| Compound | Symmetry | System | Functional | Remark | Result |
|---|---|---|---|---|---|
| YLuBiO₂ | Cmme | 2/2 superlattice | DFT (r2SCAN) | - | computed band gap Eg 0.00 eV |
| YLuNb₂O₈ | C2 | 1/1 superlattice | DFT (r2SCAN) | - | cell volume per atom 12.1 Å³ per atom |
| B₄SbAsP₂ | Pm | 1/1 superlattice | MS2 | - | directionally averaged hole effective mass (harmonic mean) 0.342 m_0 |
| Mn₂Al₄GaGe | P-3m1 | 2/2 superlattice | DFT (PBEsol) | - | magnetization M 0.12 μB per atom |
| HfTaSi | Ima2 | - | DFT-LDA | - | D(E) averaged from about 0.4 eV below to about 0.4 eV above EF 0.525 states/eV per atom |
| TaFe₂Ni₂Zn | P-4m2 | 2/2 superlattice | DFT (PBEsol) | - | D(E) averaged from about 0.4 eV below to about 0.4 eV above EF 0.993 states/eV per atom; spin polarisation in the vicinity of the Fermi level -17.60 %; largest atomic spin magnetic moment 1.020 μ_B; spin-orbit-induced magnetic anisotropy energy (positive for an easy axis) 0.028 meV/atom; magnetocrystalline anisotropy energy density (positive for an easy axis) 0.376 MJ/m³; orbital contribution to the magnetic moment of the most magnetic element 0.050 μ_B |
| Zn₄TeSSe₂ | I-4 | 1/1 superlattice | evGW@r²SCAN | doubtful: differences from other cells or methods may come from unequal k-meshes, smearings or other settings | computed band gap Eg 2.70 eV |
| SiGeO₄ | P222₁ | 2/2 superlattice | MS0 | - | directionally averaged hole effective mass (harmonic mean) 3.113 m_0 |
| CaYSeS | P4mm | 4/4 superlattice | hybrid DFT (HSE06) | - | computed band gap Eg 0.00 eV |
| HfZrTi₂Te₈ | P2/m | 2/2 superlattice | vdW-DF-C09 | doubtful: it includes the strain energy of another functional's geometry | enthalpy of formation -0.79 eV/atom |
| HZO | P2₁ | 4/4 superlattice | HLE17 | - | effective mass of electrons 1.69 m_0 |
| NbIrSi | F-43m | - | MS2 | - | effective mass of electrons 0.22 m_0 |
| Nb₂Mo₅W₅ | P2/m | 1/1 superlattice | hybrid DFT (HSE06) | - | enthalpy of formation -0.06 eV/atom |
| Li₂Se₂AsPS₂ | Pm | 1/1 superlattice | DFT (r2SCAN) | - | enthalpy of formation -0.68 eV/atom |
| Ta₄ReWMnCr | Pmm2 | 1/1 superlattice | PET-OMat-S (machine-learned potential) | - | Debye characteristic temperature from elastic data 329.0 K |
| Mn₄Al₂InGa | P4/mmm | 2/2 superlattice | DFT (PBEsol) | - | magnetization M 1.20 μB per atom |